formula	space group	method	result
FeRu2O6	P42/mnm	r2SCAN	ρ_calc 6.28 g/cc; energy above the lowest-energy combination of other phases -8 meV atom⁻¹; crystal binding energy relative to isolated atoms 5.10 eV atom⁻¹; density of states at the Fermi energy 0.23 per eV per atom
Cl₇IP₂	#8	r²SCAN+D4	magnetic moment per atom 0.00 μ_B/atom
RbK5O3	P3m1	r2SCAN	ΔEf -1.14 eV atom⁻¹
NiMnTcO4	Imma	r²SCAN+U	volume per atom 11.4 Å3/atom
La4CuO7	C2/m	r2SCAN	maximum local magnetic moment 0.45 μB; magnetization 0.00 T; energetic preference for ferromagnetism over the lowest-lying alternative ordering -64 meV per magnetic atom
NaSbSe₂	#92	r²SCAN+rVV10	ΔEf -0.75 eV atom⁻¹
H₆MgNi₂	#191	r2SCAN	calculated bandgap 0.00 eV
AlCa₅Si₂	#140	r2SCAN	ΔEf -0.44 eV atom⁻¹